Simulation summary

CCN(ads) on Rh(111) was studied in rev-vdW-DF2, where its closest C(ads)–Rh(surf) contact equals 1.99 angstrom, its C–C bond length in the adsorbate equals 1.40 angstrom and its C-N bond length of the adsorbed species equals 1.17 angstrom.